DFT results

r²SCAN+U predicts that Lu2Mn3O6 in P-1 has a formation energy of -2.77 eV atom⁻¹.
r2SCAN predicts that SrAlSn in P3m1 has an average volume per atom of 29.2 Å^3/atom.